{"compound": "the reaction Ir(CH2CHCHCH2)(Cp)* → Ir(CH2CHCHCH2)* + (Cp)* on Ir(211) precovered with 7.7 CO per nm²", "system": "1.82 nm² cell", "method": "RPBE//rev-vdW-DF2", "remark": "the barrier may be too high, as the path starts above the reactants' lowest state; DFT didn't follow the whole path; the reactant is unbound in this method, so this means little", "activation barrier from the adsorbed reactant [eV]": 3.00}